Relaxed structures from a DFT study of these cases:
- Cu in place of one Ni atom 1.4 Å below the Al-terminated NiAl(100) surface
- Cu in place of one Ni atom 4.3 Å below the Al-terminated NiAl(100) surface

They can include metastable forms, forms that only their symmetry keeps from distorting, and reference structures, such as a clean host or a free molecule. Many lattices were held, and may come from another functional. Learned potentials proposed many of the starting structures, and made any amorphous part.

A slab (40 Al, 1 Cu and 31 Ni atoms), relaxed in rev-vdW-DF2 with the first 24 atoms held:
72
Lattice="8.1419 0 0 0 8.1419 0 0 0 25" pbc="T T F"
Al 2.035 0 5.5
Al 6.106 0 5.5
Al 0 2.035 5.5
Al 4.071 2.035 5.5
Al 2.035 4.071 5.5
Al 6.106 4.071 5.5
Al 0 6.106 5.5
Al 4.071 6.106 5.5
Ni 0 0 6.939
Ni 4.071 0 6.939
Ni 2.035 2.035 6.939
Ni 6.106 2.035 6.939
Ni 0 4.071 6.939
Ni 4.071 4.071 6.939
Ni 2.035 6.106 6.939
Ni 6.106 6.106 6.939
Al 2.035 0 8.379
Al 6.106 0 8.379
Al 0 2.035 8.379
Al 4.071 2.035 8.379
Al 2.035 4.071 8.379
Al 6.106 4.071 8.379
Al 0 6.106 8.379
Al 4.071 6.106 8.379
Ni 0 0 9.831
Ni 4.071 0 9.832
Ni 2.035 2.036 9.834
Ni 6.107 2.036 9.834
Ni 0 4.071 9.837
Ni 4.071 4.071 9.831
Ni 2.035 6.106 9.834
Ni 6.107 6.106 9.834
Al 2.038 0 11.253
Al 6.104 0 11.253
Al 0 2.04 11.252
Al 4.071 2.033 11.253
Al 2.031 4.071 11.252
Al 6.111 4.071 11.252
Al 0 6.102 11.252
Al 4.071 6.109 11.253
Ni 0 0 12.65
Ni 4.071 0 12.674
Ni 2.036 2.035 12.677
Ni 6.106 2.035 12.677
Ni 0.001 4.071 12.701
Ni 4.072 4.071 12.65
Ni 2.036 6.107 12.677
Ni 6.106 6.107 12.677
Al 2.037 0 14.128
Al 6.105 0 14.128
Al 0 1.986 14.109
Al 4.071 2.034 14.128
Al 2.086 4.071 14.109
Al 6.058 4.071 14.109
Al 4.071 6.108 14.128
Al 0 6.156 14.109
Cu 0.002 4.071 15.509
Ni 4.071 0 15.61
Ni 2.028 2.044 15.62
Ni 6.116 2.044 15.619
Ni 2.027 6.098 15.618
Ni 6.115 6.098 15.619
Ni 0 0 15.659
Ni 4.072 4.072 15.659
Al 2.044 0 16.978
Al 6.097 0 16.978
Al 0.001 2.045 17.026
Al 4.072 2.027 16.978
Al 2.028 4.072 17.027
Al 6.116 4.072 17.026
Al 0.001 6.098 17.026
Al 4.071 6.116 16.979

A slab (40 Al, 1 Cu and 31 Ni atoms), relaxed in rev-vdW-DF2 with the first 24 atoms held:
72
Lattice="8.1419 0 0 0 8.1419 0 0 0 25" pbc="T T F"
Al 2.035 0 5.5
Al 6.106 0 5.5
Al 0 2.035 5.5
Al 4.071 2.035 5.5
Al 2.035 4.071 5.5
Al 6.106 4.071 5.5
Al 0 6.106 5.5
Al 4.071 6.106 5.5
Ni 0 0 6.939
Ni 4.071 0 6.939
Ni 2.035 2.035 6.939
Ni 6.106 2.035 6.939
Ni 0 4.071 6.939
Ni 4.071 4.071 6.939
Ni 2.035 6.106 6.939
Ni 6.106 6.106 6.939
Al 2.035 0 8.379
Al 6.106 0 8.379
Al 0 2.035 8.379
Al 4.071 2.035 8.379
Al 2.035 4.071 8.379
Al 6.106 4.071 8.379
Al 0 6.106 8.379
Al 4.071 6.106 8.379
Ni 0 0 9.845
Ni 4.071 0 9.823
Ni 2.034 2.034 9.838
Ni 6.108 2.034 9.838
Ni 0 4.071 9.823
Ni 4.071 4.071 9.835
Ni 2.034 6.108 9.838
Ni 6.108 6.108 9.838
Al 2.06 0 11.243
Al 6.082 0 11.243
Al 0 2.06 11.243
Al 0 6.082 11.243
Al 4.071 2.039 11.259
Al 2.039 4.071 11.259
Al 6.103 4.071 11.259
Al 4.071 6.103 11.259
Cu 0.001 0 12.697
Ni 4.072 0 12.676
Ni 2.035 2.035 12.684
Ni 6.107 2.035 12.684
Ni 0 4.071 12.676
Ni 4.071 4.071 12.684
Ni 2.035 6.107 12.684
Ni 6.107 6.107 12.684
Al 4.071 2.035 14.135
Al 2.034 4.071 14.135
Al 6.107 4.071 14.135
Al 4.071 6.108 14.135
Al 2.073 0 14.152
Al 6.07 0 14.152
Al 0 2.072 14.152
Al 0 6.069 14.152
Ni 2.033 2.033 15.625
Ni 6.108 2.033 15.626
Ni 4.07 4.072 15.607
Ni 2.034 6.108 15.625
Ni 6.109 6.109 15.625
Ni 0.002 8.141 15.592
Ni 4.073 0.001 15.675
Ni 8.14 4.07 15.676
Al 2.023 0 16.993
Al 6.122 0 16.994
Al 0 2.02 16.994
Al 4.07 2.049 16.988
Al 2.048 4.071 16.988
Al 6.092 4.071 16.988
Al 0.001 6.12 16.993
Al 4.071 6.094 16.988
